Simulation summary

DFT-PBEsol gives monoclinic K2Li4LaAcAs4 (C2/m) (biaxially strained by -0.5% in the (001) plane) an E_strained − E_unstrained of 0.274 meV per atom and an average in-plane stress (σxx + σyy)/2 (tensile > 0) of -0.355 GPa. DFT (r2SCAN) predicts that tetragonal SiSe2 (I-42d) (biaxially strained by +3.6% in the (001) plane) has an E_strained − E_unstrained of 4.444 meV per atom and an average in-plane stress (σxx + σyy)/2 (tensile > 0) of 0.785 GPa. PET-MAD-S 1.6 (machine-learned potential) predicts that In2ZrF6 (C2/m) (+2% uniaxial strain along [100]) has an E_strained − E_unstrained of 0.793 meV per atom and a uniaxial stress (tension positive) of 0.632 GPa. PET-OMat-S (machine-learned potential) predicts that cubic YAlF6 (Fm-3m) (biaxially strained by +3% in the (001) plane) has an E_strained − E_unstrained of 20.72 meV per atom and an average in-plane stress (σxx + σyy)/2 (tensile > 0) of 6.325 GPa. PET-MAD-S 1.6+D3(BJ) (machine-learned potential) predicts that trigonal RaMgPH (P3m1) (biaxially strained by +0.5% in the (0001) plane) has an E_strained − E_unstrained of 0.277 meV per atom and an average in-plane stress (σxx + σyy)/2 (tensile > 0) of 0.372 GPa. PET-OMAD-S (machine-learned potential) gives rhombohedral RuPt2Al4 (R-3m) (under uniaxial strain of -2% in the [0001] direction) an E_strained − E_unstrained of 4.588 meV per atom and a uniaxial stress (tension positive) of -5.022 GPa. DFT (r2SCAN) predicts that Sr3Al2O6 (I4/mmm) (-0.8% biaxial strain in the (001) plane) has an E_strained − E_unstrained of 1.866 meV per atom and an average in-plane stress (σxx + σyy)/2 (tensile > 0) of -2.701 GPa. r2SCAN+D4 predicts that monoclinic Zn3PI3 (Pm) (under uniaxial strain of -3.6% in the [100] direction) has an E_strained − E_unstrained of 8.178 meV per atom and a uniaxial stress (tension positive) of -2.495 GPa. MACE-MPA-0+D3(BJ) (machine-learned potential) predicts that α-Zr2N2S (under uniaxial strain of -0.8% in the [0001] direction) has an E_strained − E_unstrained of 0.701 meV per atom and a uniaxial stress (tension positive) of -1.931 GPa. MACE-MPA-0 (machine-learned potential) gives tetragonal ScCoFeGe2 (I-4m2) (biaxially strained by -1.5% in the (001) plane) an E_strained − E_unstrained of 2.348 meV per atom and an average in-plane stress (σxx + σyy)/2 (tensile > 0) of -1.746 GPa. PET-OMAD-S (machine-learned potential) predicts that tetragonal SrMo2Si2C (P4/mmm) (shear strain of +3.6% between the [100] and [001] directions) has an E_strained − E_unstrained of 5.581 meV per atom and a σ_shear of 3.027 GPa. DFT (LDA) predicts that cubic BN (under uniaxial strain of +1% in the [001] direction) has an E_strained − E_unstrained of 1.352 meV per atom and a uniaxial stress (tension positive) of 7.556 GPa. r2SCAN+SOC predicts that Cs3K2AgSb2 (R-3m) (-4.5% biaxial strain in the (0001) plane) has an E_strained − E_unstrained of 23.25 meV per atom and an average in-plane stress (σxx + σyy)/2 (tensile > 0) of -2.166 GPa. vdW-DF3-opt2 predicts that trigonal InAl2NAs2 (P3m1) (biaxially strained by -3% in the (0001) plane) has an E_strained − E_unstrained of 20.45 meV per atom and an average in-plane stress (σxx + σyy)/2 (tensile > 0) of -5.339 GPa. MACE-MPA-0 (machine-learned potential) gives tetragonal YSc2InN4 (P4/mmm) (biaxially strained by -1% in the (001) plane) an E_strained − E_unstrained of 3.131 meV per atom and an average in-plane stress (σxx + σyy)/2 (tensile > 0) of -4.022 GPa. PET-OMAD-S+D3(BJ) (machine-learned potential) predicts that 2H-SnS2 (P-3m1) (under uniaxial strain of -3% in the [1-100] direction) has an E_strained − E_unstrained of 6.560 meV per atom and a uniaxial stress (tension positive) of -3.416 GPa.